r²SCAN+rVV10 run on 1L α-In2Se3 (octahedral In down) contacted by NbSe2 finished: unrelaxed work of separation = 0.257 J/m², spacing = 3.361 Å, work function of the contact = 5.789 eV, change of vacuum level on adding the sheet = -1.391 eV
r²SCAN+rVV10 run on InGaP2 (100) [P-4m2] [zincblende (110)]/GaAs (110) [F-43m] finished: work of separation = 1.84 J/m², shortest distance across = 2.35 Å, interface dipole = 0.18 eV
r²SCAN with HSE06 band edges run on CdSe (0001) contacted by V4As3 (remark: this method failed its lab check) finished: electron barrier = -0.06 eV, hole barrier = 1.47 eV
r²SCAN with HSE06 band edges run on Si (111) contacted by Gd3Si5, with Ca segregated at the interface (remark: this method failed its lab check; 4f levels left out) finished: electron barrier = 0.41 eV, hole barrier = 0.71 eV
r²SCAN+rVV10 run on NbC (100) [Fm-3m]/GdScO3 (001) [Pnma] finished: shortest distance across = 2.04 Å, interface dipole = 0.65 eV
a dielectric-dependent hybrid+SOC run on junction between LaSc0.25In0.75O3 and La0.5Bi0.5LuO3, coherently strained to (001)-oriented La0.5Bi0.5LuO3 (remark: this method failed a lab check: barrier for electrons) finished: electron barrier from the first layer into the second = -0.714 eV
r²SCAN+rVV10 with HSE06 band edges run on Pnma Ni2Si(100) on Fd-3m C(110) (remark: this method failed a lab check: a barrier's change between two metals on one substrate) finished: electron barrier = 4.28 eV, hole barrier = 1.02 eV
r²SCAN+rVV10 with HSE06 band edges run on Au (111) on a CaO (001) (rock salt structure) substrate finished: electron barrier = 3.51 eV
HSE06+SOC run on junction between AlGaN (50% Al) and InAlN (6.25% In), coherently strained to (10−10)-oriented AlN (remark: this method failed a lab check: barrier for holes) finished: hole barrier from the first layer into the second = 0.284 eV
r²SCAN with hybrid band edges run on amorphous Al0.6Nb0.4O1.9 on top of 4H-SiC (remark: a learned potential made the glass) finished: hole barrier = 3.133 eV
r²SCAN+rVV10 with HSE06 band edges run on La2Hf2O7 (110) [Fd-3m]/LaAlO3 (10-14) [R-3c] heterostructure finished: valence offset (film less substrate) = 0.12 eV, conduction offset (film less substrate) = 0.78 eV
r²SCAN+rVV10 run on SrS (100) [Fm-3m]/ThSe2 (100) [Pnma] finished: work of separation = 0.28 J/m², shortest distance across = 3.15 Å, interface dipole = -0.47 eV
r²SCAN+rVV10 with HSE06 band edges run on BN (111)B [F-43m] contacted by Ti6O (0001) [P-31c] (remark: this method failed a lab check: a barrier's change between two metals on one substrate) finished: electron barrier = 4.57 eV, hole barrier = 1.22 eV
r²SCAN+rVV10 run on TaC (100) [Fm-3m]/Ar (111) [Fm-3m] (remark: this method failed a lab check: work of separation) finished: work of separation = 0.22 J/m²
r2SCAN meta-GGA run on amorphous InTaO4 on top of Si (remark: a learned potential made the glass; this method failed its lab check) finished: insulator density = 7.281 g/cm³, insulator's optical permittivity = 4.135
r²SCAN+rVV10 run on F-43m BN(110) on C2/c Nb2O5(100) finished: work of separation = 1.10 J/m², shortest distance across = 1.47 Å, interface dipole = 0.93 eV